Simulation summary

Within PBEsol ΔSCF on r2SCAN+rVV10 geometries, a Cl atom (in Cl3Si; bonded to Si, and to Hf of the surface) of the adsorbed product of the step SiCl4 → SiCl3* + Cl* on bare monoclinic HfO2(-111) (coverage 0.76 per nm²) (remark: its lab check passed, but had no case like this; the product may have lower forms) is found to have an EB(Cl 2p3/2) (adsorbate-free surface E_vac = 0, calibrated to one experimental line) of 205.57 eV.
Within PBEsol, the band of the antisymmetric Si-N stretch of NH bonded to two Si (one mode per cell) at the reacting site after the step N-H* + SiH3(NiPr2) → N-SiH3* + HNiPr2 on β-Si3N4(0001) surface terminated with 6.0 NH2 and 6.0 NH per nm² (1.5 nm² surface cell) (remark: not checked against measurements; the product may have lower forms) is found to have an infrared band strength per cell for out-of-plane polarisation of 110 km/mol.
Within r2SCAN, an O atom (bonded to 1 In and 3 Zn; 3.88 Å from the defect) at an O vacancy holding one H (charge +1; as H on metal; the missing O was bonded to 1 In and 3 Zn; nearest metals Zn at 1.7 Å, Zn at 2.2 Å, In at 2.2 Å, Zn at 2.5 Å and Zn at 3.2 Å) in amorphous In-Zn-O with In:Zn = 1:3 (remark: not checked against measurements; a learned potential made the glass; without the cell's charged background, about 0.2 eV higher per unit of positive charge; with the core hole its sign may differ) is found to have an initial-state oxygen 1s core-electron binding energy minus its mean value in the film without defects of -0.08 eV and a ΔEB(O 1s, initial state) with respect to the same site in the defect-free cell of 0.07 eV.
Within ωB97M-V/SMD//B3LYP-D4 with no outer waters, [Zr(C6H10NO4)(OH)(H2O)2] in aqueous solution (capped octahedral, singlet, ligand bound by 2 alcohol O, 1 amine N and 1 carboxyl O; ligand, in any protonation state: bicinate) is found to have an intrinsic atomic orbital (IAO) charge of the Zr atom of 1.68 e, an intrinsic atomic orbital charge on the bicinate ligand of -1.45 e, an average net charge per water ligand from IAO population analysis of 0.16 e, a sum of IAO atomic charges over the OH ligand of -0.54 e and a net atomic charge of the most positive H from IAO population analysis of 0.433 e.
Within LAK on r2SCAN geometries, an O atom (neighbours Ga at 1.84 Å (which has 4 O), Ga at 1.85 Å (4 O), Ga at 2.09 Å (4 O); 2.84 Å from the defect) at an O vacancy with one H 2.5 Å away (charge 0; as H on metal; the missing O was bonded to 3 Ga; the metals nearest to the vacant site are Ga at 1.8 Å, Ga at 1.8 Å, Ga at 2.5 Å, Ga at 3.1 Å and Ga at 3.4 Å) in non-crystalline Ga2O3 (remark: a learned potential made the glass; this form is never the stable one in HSE06) is found to have a s-projected atomic spin population (PAW sphere) of 0.010 electrons and a p-projected spin density integrated over the atomic PAW sphere of 0.054 electrons.
La+Ta co-substituted HfO2 with the tetragonal P42/nmc structure (cation-site fractions: 6.25% La, 6.25% Ta) (epitaxial constraint: polar phase (001), biaxial strain 0%, orientation of lowest energy for this phase, 1 SQS, Hf28La2Ta2O64) was studied in HSE06 on r2SCAN+rVV10 geometries (remark: the same calculation in r2SCAN+rVV10 missed its lab check; the tetragonal cell is distorted, and is tetragonal only on average), where its ΔE relative to the polar Pca2_1 film equals 36.5 meV per formula unit.
A Si dangling bond (backed by two Si and one O) with Sb in place of the Si (charge 0; 0.3 Å into the Si from the Si/SiO2 interface at the channel's upper face; nearest its centre are Sb at 0.0 Å, O at 2.0 Å and Si at 2.5 Å) in a stack of HfO2/SiO2 (IL)/Si(001) was studied in PBEsol on HSE06 geometries (remark: atoms' shifts narrowly missed their lab check; one small model of the interface), where its defect-induced initial-state Si 2p binding-energy shift for one atom 3.5 Å from the defect center (higher-valued of 2 site types at that distance) equals 0.05 eV, its initial-state O 1s binding energy shift due to the defect, for a single atom 3.5 Å from the defect centre equals 0.04 eV, its initial-state Si 2p binding energy shift due to the defect, for a single atom 3.7 Å from the defect centre equals 0.00 eV, its mean initial-state Si 2p core-level shift (CLS) in binding energy due to the defect for 2 atoms at 3.8 Å from its centre equals 0.03 eV, its initial-state O 1s binding energy shift due to the defect, for a single atom 3.8 Å from the defect centre equals 0.03 eV and its mean initial-state Si 2p core-level shift (CLS) in binding energy due to the defect for 2 atoms at 3.9 Å from its centre equals -0.01 eV.
Within r2SCAN+rVV10, the Ba_Al defect in ordered Ga0.5Al0.5Sb (P-4m2, No. 115) (chemically ordered alloy) is found to have a Ba–Sb nearest-neighbour bond length for charge 0 of 3.17 Å, a displacement of Ba from the lattice site in charge state 0 of 1.23 Å, a Ba–Sb nearest-neighbour bond length for charge -1 of 3.16 Å and a displacement of Ba from the lattice site in charge state -1 of 1.41 Å.
Within r2SCAN+rVV10, Ga-doped rocksalt Zn0.67Mg0.33O with Ga on 4.17% of cation sites and charge-compensating cation vacancies on 2.08% (fully relaxed, single Zn29Mg16Ga2O48 SQS) (remark: the same calculation in HSE06 missed its lab check) is found to have a calculated VBM–CBM gap (counting any defect levels) of 2.42 eV.
Vanadium replacing silicon at the carbon core of the Lomer edge dislocation in SiC (F-43m, No. 216) (Burgers vector 1/2⟨110⟩, line along ⟨110⟩, glide plane (001), core structure: 5/7 ring, one defect per 12.3 Å of line) was studied in r2SCAN (remark: the crystal between the cell's cores is strongly sheared), where its nearest-neighbour distance of V in the bulk, charge state +1 equals 1.92 Å and its Löwdin atomic charge on V in the bulk (q = +1) equals 1.18 e.
Within TASK, oxygen interstitial near the heterointerface of an amorphous Al2O3 film on amorphous In3GaZn2O8 (2.3 Å into amorphous Al2O3 from interface 1, bonded to 2 O at charge +2 and to 1 Al + 1 In + 1 Zn at charge -2) (remark: one site in one model; a metastable level in HSE06; the glass itself may hold the carrier; the defect moves or rebonds away from this site; its depth differs with its charge; the same calculation in HSE06 missed its lab check) is found to have a thermodynamic transition level ε(0/-1) relative to the valence band maximum of amorphous In3GaZn2O8 of 0.45 eV.
a free-standing (101) film of 8 cation layers cut from non-polar orthorhombic (Pbcn) Hf0.5Zr0.5O2 (indexed on a 4.9 × 5.7 × 5.2 Å cell, Hf and Zr in alternate planes, with 2 H2O taken up on each face per 41 Å² cell) was studied in r2SCAN on r2SCAN+rVV10 geometries (remark: not checked against measurements; it may have no barrier to the lower form; sensitive to the arrangement of H; only metastable), where its absolute electrostatic potential energy difference between the vacuum regions on either side of the slab equals 0.12 eV.